Crystal  Case  Functional  Remark  Isotropic ¹³⁹La hyperfine coupling a [MHz]  Axial ¹³⁹La hyperfine coupling b (A∥ = a + 2b) [MHz]
A-La2O3  substitutional Sb on the La site (Sb_La), charge +1, spin 1/2, about C3v symmetry, nucleus: La with 7 O at 2.38 to 2.78 Å, 5.3 Å from the atom with the most spin, mean of 3 alike  r2SCAN on HSE06 geometries  this charge is never the stable one; the isotropic part lacks core polarization  7.88  0.26